First-principles data

We ran r2SCAN+rVV10 on a surface Hf atom (bonded to 6 O, and to Cl of the adsorbate; 1.4 Å below the adsorbate-free surface's top heavy atom; one of 4 alike) beside intact adsorbed ZrCl4 on bare m-HfO2(-111) surface (areal coverage of 0.76 per square nanometer) (remark: partly dissociated, with a bond stretched by over 18%) and found that its shortest bond length Hf-O is 2.08 Å, its longest bond length Hf-O is 2.17 Å and its bond length Hf-Cl (to the adsorbate) is 2.73 Å.